Calculated properties

## interstitial H near the interface of monoclinic HfO2(001) on amorphous SiO2, 6.3 Å into the amorphous SiO2 from interface 1, bonded to 1 O at charge +1, bonded to 1 Si at charge -1
TASK results
remark: one site in one model; a metastable level in HSE06; the same calculation in HSE06 missed its lab check
transition level above valence band of monoclinic HfO2 (+1/0): 3.89 eV